Simulation summary

When *Rh(CH₂CHCH₂)(CO)₂ + *O → *Rh(CO)₂ + *CH₂CH(CH₂)O on Rh(100) is calculated with rev-vdW-DF2 (remark: this method puts whole depositions too far uphill), the reaction energy (each species adsorbed separately) is 0.25 eV.

When the reaction CH2CH* → CH2* + CH* on Hf/N-terminated HfN(100) is calculated with RPBE//rev-vdW-DF2 (remark: not checked against measurements), the reaction energy (each species adsorbed separately) is 1.31 eV.

We ran HSE06-D3(BJ)//r2SCAN+rVV10 with a ωB97M-V cluster correction on the etch step (*Ge)2(*GeH)Ge(OH) + HCl(g) → (*Ge)(*GeH)GeCl(OH) + *GeH (HCl breaking the Ge-Ge back bond) on Ge(100)-(2×1) fully covered by OH–Ge–Ge–H dimers, all oriented the same way within the row (the Ge atom with initial neighbours O 1.80 Å, Ge 2.44 Å, Ge 2.45 Å, Ge 2.52 Å, cleaving its 2.45 Å bond, 1.28 nm² slab cell) (remark: not checked against measurements) and found that its reaction energy (from the separated reactants to the product) is -0.13 eV.

When conversion of adsorbed cyclo[CCCCCHCH] to adsorbed CCCHCHCC on Ti₅Si₃(0001) terminated by both Si and Ti is calculated with RPBE//rev-vdW-DF2 (remark: not checked against measurements; the program warned about an electronic state), the reaction energy (each species adsorbed separately) is -0.43 eV.

When the etch step (*N)SiF3 + HCl(g) + H2O(g) → *NH + H2O(g) + SiClF3(g) (HCl breaking the last Si-N back bond, with H2O as the proton's relay; once the site has reacted with 2 HF; the site also has a dative bond) on β-Si₃N₄(0001) with a NH₂ coverage of 6.0 nm⁻² and a NH coverage of 6.0 nm⁻² (1.50 nm² supercell) is calculated with ωB97M-V//r2SCAN+rVV10 with a CCSD(T) cluster correction (remark: not checked against measurements; other bonds change too; the reference surface relaxed to a lower form), the reaction energy (from the separated reactants to the separated products) is 0.00 eV.

We ran optB88-vdW//rev-vdW-DF2 on Ir(cyclo[CCH₂CH₂CHCHCH₂CH₂CH])* → Ir* + cyclo[CCH₂CH₂CHCHCH₂CH₂CH]* on Ir(111) with 3.9 N/nm² preadsorbed (supercell area of 1.03 nm²) (remark: this method puts whole depositions too far uphill; the layer rearranges into a higher form than its reference, and a lower one may exist) and found that its reaction energy (each species adsorbed separately) is 1.47 eV.

We ran r2SCAN+rVV10 on the reaction CH3* + H* → CH4(g) (recombinative desorption) at two top atoms that face each other across a trough (Ga-CH3 and N-H) on otherwise uncovered (101̄0) surface of GaN (1.32 nm² supercell) (remark: not checked against measurements) and found that its reaction energy (to the separated products) is 1.11 eV, its reaction energy (to the adsorbed products, before desorption) is 0.84 eV and its desorption energy of the gaseous product is 0.27 eV.

When the reaction SiI3OH* → SiI3* + OH* on Si-terminated hexagonal MoSi2(10-11) is calculated with RPBE//rev-vdW-DF2 (remark: not checked against measurements; the surface itself rearranges; an adsorbate has partly split), the reaction energy (each species adsorbed separately) is -0.32 eV.